Computed values

1. single Ni adatom on the Ir(110) surface: transition-state theory on r2SCAN+rVV10 with PBEsol's prefactor (remark: this method missed its lab check on barriers; the program warned about an electronic state; the slab's magnetism may be an artefact; the prefactor is assumed, and may be tenfold off) rate per path of exchange with a surface atom (25 °C) 4.7e-09 s⁻¹, rate per path of exchange with a surface atom (100 °C) 6.5e-05 s⁻¹, rate per path of exchange with a surface atom (250 °C) 3.4 s⁻¹, rate per path of exchange with a surface atom (400 °C) 1400 s⁻¹
2. hydroxylated monoclinic ZrO2(-111) surface (4.5 bridging OH/nm²), Hf atom (bonded to 4 N, and to 2 O of the surface) of intact adsorbed Hf(NEtMe)4, coverage 0.75 × 10¹⁴ cm⁻²: PBEsol ΔSCF on r2SCAN+rVV10 geometries (remark: not checked against measurements; at best metastable, as a reacted form is lower; a bond of the surface opens; less sure for a transition metal in a compound) core-level Hf 4f7/2 binding-energy shift (relative to Hf bonded to 4 N in gaseous Hf(NEtMe)4) 0.09 eV